Calculated properties

According to r2SCAN+U, Cs$_{2}$Sr$_{2}$PuO$_{6}$ (C2/m, monoclinic) has a μ_Pu of 2.19 μ_B.